Simulation summary

AgGaI4 [I-4, #82] | MACE-MPA-0 (machine-learned potential) | shear modulus (Hill average) 3.44 GPa | Young's modulus (Hill average) 8.53 GPa | elastic constant C11 7.82 GPa | elastic constant C12 2.53 GPa | elastic constant C13 5.14 GPa | elastic constant C33 11.40 GPa
RbBa2TaO5 [Immm, #71] | DFT-PBEsol | shear modulus (Hill average) 35.55 GPa | Young's modulus (Hill average) 94.23 GPa | Poisson's ratio (Hill average) 0.325 | longitudinal speed of sound in a polycrystal 4.571 km/s | transverse speed of sound in a polycrystal 2.326 km/s
ordered InP0.6As0.4 [I-4m2, #119] | DFT-PBEsol | shear modulus (Hill average) 29.81 GPa | Young's modulus (Hill average) 77.07 GPa | elastic constant C11 108.7 GPa | elastic constant C12 28.32 GPa | elastic constant C13 49.00 GPa
InLa2Zn3Al4 [P-4m2] | PET-MAD-S 1.6 (machine-learned potential) | shear modulus (Hill average) 42.07 GPa | Young's modulus (Hill average) 106.3 GPa | elastic constant C11 129.5 GPa | elastic constant C12 31.70 GPa | elastic constant C13 60.30 GPa | elastic constant C33 111.8 GPa